Calculated properties

Within SOGGA, rhombohedral Al1 Bi1 Li1 O6 Sc1 (R3) (+3% uniaxial deformation along [11̄00]) is found to have an average high-frequency dielectric constant of 5.245 and a long-wavelength index of refraction (isotropic average) of 2.290.
hexagonal Ag1 Au1 I2 (P6₃/mmc) was studied in DFT (r2SCAN), where its average high-frequency dielectric constant equals 4.918 and its long-wavelength index of refraction (isotropic average) equals 2.217.
monoclinic Bi1 In4 O12 Sb3 (Pm) was studied in DFT (r2SCAN), where its average high-frequency dielectric constant equals 5.475 and its long-wavelength index of refraction (isotropic average) equals 2.340.
Within DFT (r2SCAN), orthorhombic Cs2 S2 Te1 (Cmc2₁) is found to have an average high-frequency dielectric constant of 4.372 and a long-wavelength index of refraction (isotropic average) of 2.091.
orthorhombic Al1 As3 Ga3 P1 (Pmm2) (under biaxial strain of +3% in the (001) plane) was studied in DFT (r2SCAN) (remark: doubtful: two programs disagree under PBEsol), where its average high-frequency dielectric constant equals 10.58 and its long-wavelength index of refraction (isotropic average) equals 3.253.
Within AM05, monoclinic Ba1 O3 Sn2 (C2/c) is found to have an average high-frequency dielectric constant of 5.881 and a long-wavelength index of refraction (isotropic average) of 2.425.
Within DFT (PBEsol), monoclinic Br6 Tl2 Zr1 (C2/m) is found to have an average high-frequency dielectric constant of 4.865 and a long-wavelength index of refraction (isotropic average) of 2.206.
Within DFT (r2SCAN), Hf2TiO6 (C2/m) is found to have an average high-frequency dielectric constant of 4.277 and a long-wavelength index of refraction (isotropic average) of 2.068.
Within DFT (PBEsol), tetragonal I6 K2 Li1 Sc1 (I4/m) is found to have an average high-frequency dielectric constant of 4.449, a long-wavelength index of refraction (isotropic average) of 2.109 and an extraordinary minus ordinary refractive index of -0.033.
tetragonal Al3 Ga1 P2 Sb2 (P4̄m2) (-1% uniaxial deformation along [001]) was studied in DFT (r2SCAN) (remark: doubtful), where its average high-frequency dielectric constant equals 9.715 and its long-wavelength index of refraction (isotropic average) equals 3.117.
Within SG4, orthorhombic Cs2 Pd1 Te2 (Immm) (remark: doubtful) is found to have an average high-frequency dielectric constant of 7.554 and a long-wavelength index of refraction (isotropic average) of 2.748.
Within DFT (PBEsol), tetragonal Ag2 B1 In1 S4 (I4̄) (remark: doubtful) is found to have an average high-frequency dielectric constant of 8.212, a mean κ_lat (T = 300 K) of 0.852 W/(m·K), a lattice thermal conductivity perpendicular to the c axis at room temperature of 0.905 W/(m·K), a κL along the c axis at room temperature of 0.745 W/(m·K), an isotropic average of the lattice thermal conductivity tensor at room temperature in the absence of isotopic disorder of 0.858 W/(m·K) and a long-wavelength index of refraction (isotropic average) of 2.866.
MgBe2HgTe4 (P-42m) was studied in DFT (r2SCAN) (remark: doubtful), where its average high-frequency dielectric constant equals 7.763 and its long-wavelength index of refraction (isotropic average) equals 2.786.
Within DFT (PBEsol), monoclinic Ag3 As2 O8 Sc1 (C2/m) (remark: doubtful) is found to have an average high-frequency dielectric constant of 4.782 and a long-wavelength index of refraction (isotropic average) of 2.187.
Within DFT (PBEsol), monoclinic potassium gallium disulfide (C2/c) is found to have an average high-frequency dielectric constant of 4.003 and a long-wavelength index of refraction (isotropic average) of 2.001.
Within DFT (r2SCAN), orthorhombic In1 Mg2 N4 Sb1 (Pmn2₁) is found to have an average high-frequency dielectric constant of 5.463 and a long-wavelength index of refraction (isotropic average) of 2.337.
tetragonal As2 Si1 Sr1 (I4̄2d) was studied in r2SCAN+D3(BJ) (remark: doubtful), where its average high-frequency dielectric constant equals 9.529 and its long-wavelength index of refraction (isotropic average) equals 3.087.
rhombohedral Cs1 F6 Rb2 Sb1 (R3) was studied in DFT (r2SCAN), where its average high-frequency dielectric constant equals 2.274, its long-wavelength index of refraction (isotropic average) equals 1.508 and its extraordinary minus ordinary refractive index equals -0.024.
Within DFT (PBEsol), K2TlAsBr6 (R3) (on the lattice of K2TlAsCl6) (remark: doubtful) is found to have an average high-frequency dielectric constant of 6.342 and a long-wavelength index of refraction (isotropic average) of 2.518.
Within DFT (r2SCAN), monoclinic Cs3 Cu2 P2 Rb1 (Pm) (remark: doubtful) is found to have an average high-frequency dielectric constant of 6.092 and a long-wavelength index of refraction (isotropic average) of 2.468.
Within DFT (PBEsol), Cs2KRbAg2Sb2 (Pm) (remark: doubtful) is found to have an average high-frequency dielectric constant of 7.223 and a long-wavelength index of refraction (isotropic average) of 2.688.
monoclinic Be1 Cu1 Ga1 Te3 (Cm) was studied in DFT (PBEsol) (remark: doubtful), where its average high-frequency dielectric constant equals 11.32 and its long-wavelength index of refraction (isotropic average) equals 3.365.
monoclinic Ba1 Mg2 P4 Sr3 (Cm) was studied in DFT (PBEsol), where its average high-frequency dielectric constant equals 8.356 and its long-wavelength index of refraction (isotropic average) equals 2.891.
monoclinic Ba1 O3 Pd1 (C2/m) was studied in r2SCAN+D3(BJ), where its average high-frequency dielectric constant equals 5.365 and its long-wavelength index of refraction (isotropic average) equals 2.316.
Ca2C3 (Pnnm) was studied in DFT (PBEsol), where its average high-frequency dielectric constant equals 6.185 and its long-wavelength index of refraction (isotropic average) equals 2.487.
Within HLE16, rhombohedral Cd1 Ga2 O6 Si1 (R3) is found to have an average high-frequency dielectric constant of 3.586, a long-wavelength index of refraction (isotropic average) of 1.894 and an extraordinary minus ordinary refractive index of -0.018.
Within DFT (r2SCAN), Ca2MgO3 (Immm) is found to have an average high-frequency dielectric constant of 3.440 and a long-wavelength index of refraction (isotropic average) of 1.855.
Within DFT (LDA), trigonal C1 Lu2 N2 O2 (P3̄m1) is found to have an average high-frequency dielectric constant of 4.247, a long-wavelength index of refraction (isotropic average) of 2.061 and an extraordinary minus ordinary refractive index of 0.329.
tetragonal Ba1 F1 Li1 S1 (P4/nmm) was studied in HLE16, where its average high-frequency dielectric constant equals 3.228, its long-wavelength index of refraction (isotropic average) equals 1.797 and its extraordinary minus ordinary refractive index equals -0.087.
Within DFT (PBEsol), monoclinic Cd4 Mg1 Se5 Te1 Zn1 (Cm) (remark: doubtful) is found to have an average high-frequency dielectric constant of 7.330 and a long-wavelength index of refraction (isotropic average) of 2.707.
Within DFT (PBEsol), CdAl2SeTe3 (P1) is found to have an average high-frequency dielectric constant of 7.987 and a long-wavelength index of refraction (isotropic average) of 2.826.
Within DFT (LDA), tetragonal Mg1 Rb1 Sb1 (P4/nmm) (at 1 gigapascals) (remark: doubtful) is found to have an average high-frequency dielectric constant of 7.780 and a long-wavelength index of refraction (isotropic average) of 2.789.